Simulation summary

Task: estimate the CCSD(T)//ωB97X-D3(BJ) result for gaseous CuMe2 (name: dimethylcopper) (remark: not checked against measurements).
Answer: vertical ionization energy 8.30 eV, adiabatic ionization energy (the cation is rearranged) 6.26 eV, vertical electron affinity 1.52 eV, adiabatic electron affinity 2.53 eV and anion vertical detachment energy 2.72 eV

Task: estimate the RPBE result for Mo at the Σ7 (0001) twist grain boundary in hcp Ru (one solute atom per 1.33 nm²) (remark: only its sign in r2SCAN was checked against measurements).
Answer: Rice-Wang change in the work of separation per solute atom (negative if embrittling) (solute at its most stable site on either fracture surface) -0.23 eV

Task: estimate the r²SCAN + a wind-force scattering model result for the exchange of a solute Cu atom with a neighboring Au vacancy in Au (Fm-3m) (migration path of 2.92 Å, initial-to-final site vector (0, 0.5, 0.5) in crystal coordinates) (remark: this method missed its lab check).
Answer: electron-wind coefficient K, the wind's effective charge times the resistivity (negative if pushed along the electron flow) (current along the jump) -36 μΩ cm

Task: estimate the B3LYP-D4/C-PCM result for the second transition state in the aqueous cleavage of the Si-N bond of Si(OH)F2-NHSiH3 (a cluster model of silicon nitride) by HF with H3O⁺ (3 further explicit waters, etchant at 1 mol/L, its parts already together, associative path; at this point: 2 H transfers).
Answer: Si-N distance (bond to the leaving group) 1.781 Å and magnitude of the imaginary frequency 926 cm-1

Task: estimate the RPBE//r²SCAN+rVV10 result for the reaction Hf(acac)4* → Hf vacancy + Hf(acac)4(g) at a top Hf atom (originally bonded to 5 F and 1 O) on amorphous HfO2 with 6.7×10¹⁴ F atoms/cm² (surface unit cell of 1.19 nm²) (remark: not checked against measurements; a state may be metastable; crowded by its periodic images; one patch of a glass that a learned potential made; the surface is metastable, as it has a lower form).
Answer: desorption energy of the etch product -0.81 eV

Task: estimate the DFT-HSE06 result for Pt on the Ga site in α-GaN (M_tot = 3 μ_B at q = 0, M_tot = 2 μ_B at q = -1).
Answer: transition level above valence band (0/-1) 2.38 eV and transition level below conduction band (0/-1) 0.83 eV

Task: estimate the harmonic transition-state theory on optB88-vdW//rev-vdW-DF2 result for CNH2(a) → CNH(a) + H(a) on the Co(0001) facet (remark: the same calculation in rev-vdW-DF2 missed its lab check on barriers).
Answer: log10 of the forward rate constant in s⁻¹ (200 °C) 0.8, log10 of the forward rate constant in s⁻¹ (300 °C) 2.8, log10 of the forward rate constant in s⁻¹ (400 °C) 4.2 and log10 of the backward rate constant in s⁻¹ (300 °C, per site at unit coverages) 2.9

Q: What does ωB97M-V/C-PCM//B3LYP-D4 give for the aqueous oxidation of the Ge-H bond of GeH(GeH3)2-H (a cluster model of germanium) by H2O2 with NH3 (3 more explicit waters, c(etchant) = 1 mol/L, etchant preassembled, oxidation in one step) (remark: this method missed its lab check; probably too high, as this functional overestimates saddles with a long O-O bond)?
A: The Gibbs energy of the transition state relative to the separated reactants (Ge-O forms, H-O forms, Ge-H breaks, O-O breaks and H transfer, 25 °C) is 177.1 kJ/mol.

Task: estimate the r²SCAN+rVV10 result for monoclinic (P21/c) Hf0.5Zr0.5O2 with Sr on 6.25% of the cation sites and compensating vacancies on 3.12% of the O sites (clamped to the polar phase's (001) plane at -2% biaxial strain, in its own lowest orientation, one quasi-random Hf15Zr15Sr2O62 cell).
Answer: density 7.960 g/cm³ and effective polar phonon frequency 349 cm-1

Task: estimate the HSE06 (partly with r²SCAN force constants) + T-matrix and Boltzmann transport result for S on the As site in zinc-blende AlAs (F-43m) ([defect] = 1×10²⁰ cm⁻³, q = +1, ignoring scattering from mobile carriers) (remark: the same calculation in r2SCAN missed its lab check on dopants that give free carriers).
Answer: mean phonon-defect scattering rate from the mass change alone (0.5 THz) 0.0051 ns⁻¹, mean phonon-defect scattering rate from the mass change alone (1 THz) 0.085 ns⁻¹, mean phonon-defect scattering rate from the mass change alone (1.5 THz) 0.46 ns⁻¹, mean phonon-defect scattering rate from the mass change alone (2 THz) 1.7 ns⁻¹, mean phonon-defect scattering rate from the mass change alone (3 THz) 14 ns⁻¹ and mean phonon-defect scattering rate from the mass change alone (4 THz) 40 ns⁻¹

Q: What does PBE0-D3(BJ)//ωB97X-D3(BJ) give for the gas-phase ion-pair formation e⁻ + MeSO3H → CH3SO2⁺ + OH⁻ + e⁻ (parent molecule: methanesulfonic acid) (remark: not checked against measurements)?
A: The thermochemical threshold energy at 0 K is 10.91 eV.

Q: What does r²SCAN on r²SCAN+rVV10 geometries give for reacted BuNH2 (turned into C4H12N (with H from the slab, with no bond to the surface)) on hydroxylated anatase TiO2(001) slab with 4.7 terminally bound OH per nm² of surface (surface coverage 0.78 nm⁻²) (remark: the real surface's full reconstruction is left out; other products may be lower)?
A: The shift of the vacuum level by the adsorbate (relative to the adsorbate-free surface) is -1.13 eV.